Calculations on the gas-phase reaction AlBr → Al + Br with PBE0-D3(BJ) (remark: not checked against measurements) yield a DH_298 (bond dissociation enthalpy) of 432.0 kJ/mol and an entropy of reaction, ΔS_rxn (T = 298 K, P = 1 bar) of 100 J/(mol K).
Calculations on a Hf atom (bonded to 4 Br, and to 2 O of the surface) of intact adsorbed HfBr4 on amorphous SiO2 with 4.1 Si-CH3 per nm² (coverage 0.69 per nm²) with r²SCAN on r²SCAN+rVV10 geometries (remark: one small patch, and a learned potential made the glass) yield a Bader charge on Hf in the ground state of 2.29 e, a Q_Bader of Hf (final state, incl. core-hole charge) of 2.21 e and an increase in the adsorbate's Bader electron population with the core hole (an overestimate of the charge transfer) of 0.14.
Calculations on an Sc atom inserted into amorphous SiO2 (in charge state +1, E_F = (E_VBM + E_CBM)/2, averaged over the most favourable site per cell) with PBEsol on r²SCAN geometries (remark: not checked against measurements; a learned potential made the glass) yield an incorporation energy with respect to bulk Sc of -0.83 eV and an insertion energy relative to an isolated Sc atom of -5.36 eV.
Calculations on the band of the Ge-Si stretch of SiH2 bonded to C and Ge (one mode per cell) at the reacting site after the step SiH3CH3(g) → SiH2CH3* + H* (at the two atoms of one dimer (bare Ge and bare Ge)) on (001) face of silicon (2×1 structure, rest of the surface covered with H) (cell area 2.4 nm²) with rev-vdW-DF2 (remark: not checked against measurements; the product may have lower forms) yield an absolute IR intensity A per cell (E-field perpendicular to the surface) of 0.0 km/mol.
Calculations on an O atom (bonded to 2 In, 1 Ga and 1 Zn; 3.04 Å from the defect) at interstitial H (charge -1; as H on metal; nearest metals In at 1.8 Å, In at 2.3 Å, Ga at 3.2 Å, Zn at 3.5 Å and Ga at 3.5 Å) in amorphous InGaZnO4 of low density (5.53 g/cm³) with r2SCAN meta-GGA (remark: such values missed their lab check; a learned potential made the glass; usually not the lowest form at this charge; the sign means little, as η is near 1) yield a ¹⁷O C_Q of -2.38 MHz and a quadrupolar asymmetry of 0.92.
Calculations on the dissociation of SiH2I2* into SiHI2* and H* on the Si-terminated TiSi(210) surface (lattice parameters b < c < a) with harmonic transition-state theory on r²SCAN+rVV10//rev-vdW-DF2 (remark: the same calculation in rev-vdW-DF2 missed its lab check on barriers; a bond is so stretched that an adsorbate may be little more than its pieces; it probably has a faster way to split) yield a log10(k_rev/s⁻¹) at 300 °C, per site at unit coverages of 10.0.
With ωB97M-V/SMD//B3LYP-D4, we obtain for the Zr(OH)3-NH2 + HF/H3O⁺ reaction (aq, Zr–N cleavage, cluster model of oxidized Zr nitride surface) (explicit solvation by 3 extra waters, 1 molar etchant in preassociated form, bond from metal to entering group formed first) (remark: this method missed its lab check; the metal has fewer neighbors than in many solids, so may react far more easily than its film; the metal may hold too few waters; ωB97M-V's barriers on metals are below measured ones) a Gibbs energy of activation at 25 °C taken as the largest increase from the reactants or any preceding minimum of 43.2 kJ/mol and a log₁₀(k_TST/s⁻¹) per bond (25 °C, [preassociated etchant] = 1 M) of 5.2.
Calculations on the gas-phase reaction InEt2(hmds) → InEt2 + hmds (hmds: bis(trimethylsilyl)amido) with a collision-limit estimate on PBE0-D3(BJ) (remark: not checked against measurements) yield a log10 of an upper bound on the high-pressure rate constant in s⁻¹ at 200 °C of -16.2, a log10 of an upper bound on the high-pressure rate constant in s⁻¹ at 300 °C of -9.6 and a log10 of an upper bound on the high-pressure rate constant in s⁻¹ at 400 °C of -5.0.
Calculations on gaseous TeOF3 (name: trifluorooxotellurium) with ωB97M-V without VV10//ωB97X-D3(BJ) (remark: not checked against measurements) yield an average static electronic dipole polarizability of 6.20 Å3.
With r2SCAN meta-GGA, we obtain for the symmetric tilt boundary on the (11-21) plane of hcp hafnium, rotation axis [1-100] a shortest Hf–Hf interatomic distance of 2.97 angstrom.
With rev-vdW-DF2, we obtain for Ru(C6H6)(chd) adsorbed on Ru(0001) precovered with 7.5 H per nm² (1.59 nm² cell, chd: 1,3-cyclohexadiene) a Bader net charge Q_ads of 0.00 e, a ΔWF on adsorption of -1.24 eV and a largest harmonic frequency of the adsorbed species of 3079 cm^-1.
With DD-RSH-CAM, we obtain for In replacing Si (InSi) in α-silicon nitride (6c Wyckoff site, 4 N neighbors, mean distance 1.74 Å) (remark: a charge may not be stable; this method missed its lab check on levels) a full width at half maximum of the emission band at 300 K for electron capture at charge 0 of 0.74 eV.